The (100) surface of SrNi2ZnF8 (space group Cmmm) (10.2 Å film) was studied in DFT-PBEsol, where its calculated band gap E<sub>g</sub> equals 0.22 eV. cerium antimonide(001) (space group Fm-3m) (d<sub>slab</sub> = 15.7 Å) was studied in LDA (VWN), where its calculated band gap E<sub>g</sub> equals 0.00 eV. Experimentally, bulk CeSb (Fm-3m) has a band gap of 0 eV (a metal, no gap).